DFT results

DD-PBE0 on HSE06 geometries run on ZnGaInO4 (P2/m), point defect Mn_Ga, row-ordered Ga/Zn, charge state -1, S = 5/2, approximate Cs symmetry finished: net spin on all the Ga atoms = 0.01 electrons, net spin on all the In atoms = 0.01 electrons, net spin on all the Mn atoms = 4.63 electrons, net spin on all the O atoms = 0.33 electrons, net spin on all the Zn atoms = 0.02 electrons
DD-PBE0 on HSE06 geometries run on wurtzite GaN, point defect Os_Ga, 0 charge state, S = 1/2, symmetry close to Cs finished: net spin on all the Ga atoms = 0.11 electrons, net spin on all the N atoms = 0.28 electrons, net spin on all the Os atoms = 0.62 electrons